With r2SCAN, we obtain for the vacancy-silicon pair (V_Hf–Si_Hf) in o-HfO2 (Pca21, #29) (in the lowest-energy configuration along its migration path) (remark: a rival form or path lies close; not checked against measurements) a lowest principal value of the elastic dipole (positive if it expands the crystal) (charge -4, Fermi level at the valence band top) of 11.6 eV, a middle principal value of the elastic dipole (positive if it expands the crystal) (charge -4, Fermi level at the valence band top) of 17.1 eV and a highest principal value of the elastic dipole (positive if it expands the crystal) (charge -4, Fermi level at the valence band top) of 23.4 eV.

With HSE06, we obtain for the hydrogen-hydrogen pair (H_i–H_i) in 4H-SiC (charge-state-specific ground-state geometry) (remark: the pair may not be bound; not checked against measurements) a lowest principal value of the elastic dipole (positive if it expands the crystal) (charge -2, Fermi level at the valence band top) of 3.6 eV, a middle principal value of the elastic dipole (positive if it expands the crystal) (charge -2, Fermi level at the valence band top) of 4.6 eV and a highest principal value of the elastic dipole (positive if it expands the crystal) (charge -2, Fermi level at the valence band top) of 15.8 eV.